Computed values

[HSE] polar orthorhombic (Pca21) HfO2 with La on 3.12% of the cation sites, Sc on 3.12% of the cation sites and compensating vacancies on 1.56% of the O sites, stress-free, one quasi-random Hf30LaScO63 cell, single domain, axis 1 the long one and 3 along the polarization as counted from fluorite (remark: not checked against measurements): elastic modulus C44 = 94 GPa, elastic modulus C55 = 83 GPa, elastic modulus C66 = 121 GPa
[r2SCAN+rVV10] a free-standing (100) film of 4 cation layers cut from non-polar orthorhombic (Pbcn) ZrO2, indexed on a 5.0 × 5.6 × 5.2 Å cell, bare (remark: not checked against measurements; the Pbcn crystal isn't quite a minimum; the film left that phase as it relaxed, and what it became depends on the search): excess stress per surface in the direction of the 5.18 Å cell edge (positive values tensile) = 1.69 N/m, excess stress per surface transverse to the 5.18 Å cell edge (positive values tensile) = 7.65 N/m, absolute excess shear stress per surface along the 5.18 Å lattice vector = 0.00 N/m
[rev-vdW-DF2] reaction MoF6(g) + 3/2 N2H4(g) → Mo(s) + 3/2 N2(g) + 6 HF(g) (remark: this method missed its lab check, putting depositions too far uphill): reaction energy (electronic) = 1.12 eV, reaction free energy at 200 °C with each gas at 1 bar = -2.59 eV, reaction free energy at 300 °C with each gas at 1 bar = -3.28 eV, reaction free energy at 400 °C with each gas at 1 bar = -3.99 eV
[DD-PBE0 on HSE06 geometries] HfZrO4 (space group Pc), vacancy of Hf next to a vacancy of O, polar orthorhombic phase, Hf and Zr in alternate (001) planes, charge -1, spin 1/2, on the O site with 2 Hf and 1 Zr at a mean 2.11 Å, about C1 symmetry, nucleus: O with 2 Zr at 2.10 Å, 1 O at 2.22 Å and 1 Hf at 2.70 Å, with the most spin (remark: this charge is never the stable one): isotropic hyperfine parameter a for ¹⁷O = -38.4 MHz, ¹⁷O dipolar hyperfine coupling T (A∥ = a_iso + 2T) = -104 MHz, oxygen-17 quadrupole coupling constant (QCC) = -10.7 MHz, site spin magnetisation (Voronoi-cell integration) = 0.670 electrons